Calculated properties

crystal & space group & functional & lattice constant a [Å] & lattice constant b [Å] & lattice constant c [Å] & density [g/cm³] & mean distance to the nearest neighbour [Å] & mean spacing of the layers [Å] \\
\hline
Nb3Se2S4 & P1 & PBE+D3(BJ) & 5.780 & 5.783 & 6.300 & 5.374 & 2.490 & 6.027 \\